Calculations on VSbO4 in I41/amd with DD-r2SCANH with spin-orbit coupling yield a lowest direct band-to-band transition energy minus band gap in DD-r2SCANH of 0.00 eV.

Calculations on BaMg₅Pd₂ in Immm with r2SCAN+rVV10 yield a shear modulus G of 20 GPa and a Young's modulus of elasticity of 51 GPa.

Calculations on SrGeO₃ in Pm-3m with the Wannier-Mott model (on r2SCAN's masses and permittivity) yield a Wannier–Mott exciton Rydberg energy Ry* of 0.100 eV and an exciton radius in the hydrogenic Wannier-Mott model of 16.7 angstrom.

Calculations on La₃BiO₆ in Ibca with HSE yield a calculated band gap E_g of 4.04 eV.